First-principles data

| compound | space group | system | functional | greatest distance moved by any host atom [Å] |
|---|---|---|---|---|
| MgAl2S2Se2 | I41md | neutral Se interstitial, 28-atom cell | PBEsol | 0.885 |
| SnC | P63mc | neutral Sn interstitial, 36-atom cell | PBE | 1.769 |
| WMoSe₄ | P-3m1, No. 164 | neutral interstitial H atom, 36-atom cell | r2SCAN+D3(BJ) | 0.050 |
| HfTi₃Si₄ | Pm, No. 6 | neutral Si self-interstitial, 32-atom cell | PBEsol | 0.312 |